Simulation summary

Within TASK on r²SCAN geometries, V-substituted ZnO (P63mc, Zn-site dopant fraction 1.39%, dopant density 5.9×10²⁰ cm⁻³) (neutral dopants on a regular lattice, r2SCAN cell of the dopant-free crystal, SOC off) (remark: not checked against measurements) is found to have a magnetic moment per dopant of 2.09 μB, a magnetic moment on V of 1.97 μB and a magnetic moment on V's neighbors of -0.11 μB. Within r2SCAN, α-Ga2O3 (R-3c) with Ti on 6.25% of the Ga sites (2.6×10²¹ cm⁻³) (periodic array of neutral dopants, at the undoped r2SCAN lattice, site symmetry 1, no spin-orbit coupling) (remark: not checked against measurements; another form is close in energy, and other methods may prefer it) is found to have a magnetic moment per dopant of 1 μB, a magnetic moment on Ti of 0.87 μB and a magnetic moment on Ti's neighbors of -0.01 μB. GaP (space group F-43m) doped with 3.9×10²⁰ cm⁻³ C occupying 1.56% of the Ga sublattice (neutral dopants on a regular lattice, r2SCAN cell of the dopant-free crystal, SOC off) was studied in TASK on r²SCAN geometries (remark: not checked against measurements), where its magnetic moment per dopant equals 0.28 μB, its magnetic moment on C equals 0.05 μB and its magnetic moment on C's neighbors equals 0.06 μB. Within r2SCAN, ZnTe (F-43m) with 6.25% of the Zn atoms replaced by Ga (1.1×10²¹ cm⁻³) (periodic impurity array (q = 0), undoped r2SCAN+rVV10 latt. params., w/o SOC) (remark: not checked against measurements; its carriers are neither clearly free nor bound) is found to have a magnetic moment per dopant of 0.91 μB, a magnetic moment on Ga of 0.23 μB and a magnetic moment on Ga's neighbors of 0.37 μB.